Simulation summary

formula  symmetry  system  functional  result
Sn3Ge3Si2  P3m1  -  SCAN+rVV10  electronic density of states near the Fermi level (within about 0.2 eV) 0.057 states/eV per atom
HfCuGa<sub>2</sub>  P4/mmm  -  DFT-PBEsol  electronic density of states near the Fermi level (within about 0.2 eV) 0.319 states/eV per atom; mean Fermi velocity ⟨v<sub>F</sub>⟩ 6.744 10⁵ m/s; G<sub>VRH</sub> 73.21 GPa; aggregate Young's modulus Y (VRH) 184.8 GPa; C<sub>11</sub> 204.8 GPa; C<sub>12</sub> 92.22 GPa
rock-salt InSe  Fm-3m  +2.25% biaxial strain in the (001) plane, other dimensions held  TPSS  electronic density of states near the Fermi level (within about 0.2 eV) 0.520 states/eV per atom; mean Fermi velocity ⟨v<sub>F</sub>⟩ 7.891 10⁵ m/s; total energy per atom referenced to zero strain 8.398 meV atom⁻¹; average in-plane stress (tensile positive) 2.207 GPa
InB<sub>3</sub>As<sub>2</sub>Sb<sub>2</sub>  R3m  -  TASK  electronic density of states near the Fermi level (within about 0.2 eV) 0.022 states/eV per atom
LaPdTe  P-6m2  -  rev-vdW-DF2  electronic density of states near the Fermi level (within about 0.2 eV) 0.795 states/eV per atom; mean Fermi velocity ⟨v<sub>F</sub>⟩ 3.407 10⁵ m/s; G<sub>VRH</sub> 35.77 GPa; aggregate Young's modulus Y (VRH) 93.45 GPa; C<sub>11</sub> 144.8 GPa; C<sub>12</sub> 83.52 GPa
Zr<sub>2</sub>Mo<sub>3</sub>Al  R-3m  -  DFT-PBEsol  electronic density of states near the Fermi level (within about 0.2 eV) 0.863 states/eV per atom; G<sub>VRH</sub> 65.59 GPa; aggregate Young's modulus Y (VRH) 175.1 GPa; C<sub>11</sub> 286.2 GPa; C<sub>12</sub> 169.1 GPa; C<sub>13</sub> 98.70 GPa
V2Tl  I4/mmm  -  DFT (r2SCAN)  electronic density of states near the Fermi level (within about 0.2 eV) 0.636 states/eV per atom; mean Fermi velocity ⟨v<sub>F</sub>⟩ 3.867 10⁵ m/s
MoAl2  Cmmm  on the lattice of TaAl2  optB86b-vdW  electronic density of states near the Fermi level (within about 0.2 eV) 0.823 states/eV per atom